## orthorhombic ordered Zr₀.₇₅Ti₀.₂₅Se₂ (Cmmm), +3% axial strain in the [010] direction
HSE06 results
volume: 26.0 Å³ per atom

## CdBi2S4 (R-3m), -0.75% uniaxial strain along [1-100]
HSE06+D3 results
mean electron mass: 0.24 electron masses